Computed values

When WCl5 adsorbed on bare cubic TaN(100), distorted (coverage 0.65 per nm², intact) is calculated with rev-vdW-DF2 (remark: the thin slab distorts; the surface is metastable, as it has a lower form), the min. d(W–Ta), adsorbate W to surface Ta is 2.74 Å.